DFT results

| compound | symmetry | case | functional | remark | result |
|---|---|---|---|---|---|
| monoclinic LiGeTaO5 | No. 14 | 600 K | r²SCAN | - | frequency below which heat is carried in 100 nm grains (50%) 71 cm-1; frequency below which heat is carried in 100 nm grains (90%) 250 cm-1 |
| trigonal AgAl2 | No. 164 | - | r²SCAN | - | phonon energy below which half of the resistivity at 77 K lies 14 meV |
| tetragonal GaAlSb2 | No. 122 | - | r2SCAN+rVV10 | - | percent change of axes for 1 percent of volume (a) 0.34; percent change of axes for 1 percent of volume (c) 0.33 |
| rhombohedral CuIn4SnS8 | No. 160 | - | r²SCAN | without LO-TO splitting | highest zone-center phonon 335 cm⁻¹ |
| GaN | P42/mnm | at 300 K | r²SCAN | - | frequency below which heat is carried (50%) 82 cm-1; frequency below which heat is carried (90%) 197 cm-1 |
| monoclinic Nb6C5 | No. 12 | 300 K | r²SCAN | metallic, and in good metals electrons carry most of the heat; the lattice part leaves out scattering by electrons, so may be too high | electronic thermal conductivity by Wiedemann Franz at 300 K 21 W/(m K); lattice thermal conductivity 56 W/(m K); isotopically pure lattice thermal conductivity 57 W/(m K); lattice thermal conductivity in 100 nm grains 25 W/(m K); lattice thermal diffusivity 22 mm²/s; isochoric heat capacity 2.51 MJ/(m³ K); heat capacity weighted anharmonic linewidth percent of frequency 0.13 |
| Ba2Cu(PO4)2 | C2/m | - | r2SCAN and HSE06 | - | static dielectric constant 6.5 |
| monoclinic HgBeTe2 | No. 8 | - | r2SCAN+rVV10 and r2SCAN | - | strongest infrared line 389 cm-1; strongest infrared line's intensity 258 km/mol; total infrared intensity 1144 km/mol; highest polar longitudinal frequency 461 cm-1 |